Simulation summary

ωB97X-D3(BJ) predicts that gaseous TaF5(NCMe) (name: (acetonitrile)pentafluorotantalum) has a largest F-Ta-N angle of 180 degrees.